Computed values

an extra Ag atom in porous organosilicate glass (SiCOH) with two methyl groups to three Si, charge 0, mean over cells' lowest sites by r2SCAN meta-GGA (remark: this method missed its lab check; the glass is a bond-switching model) -> shortest Ag–X distance (X = any atom) 2.90 Å